| compound | symmetry | case | theory | Fermi-level DOS per atom [states/(eV atom)] |
|---|---|---|---|---|
| Mo | Im-3m, cubic | Ru randomly substituted for Mo, 6.0 for every 100 atomic sites of the perfect crystal | LDA on PBEsol geometries | 0.77 |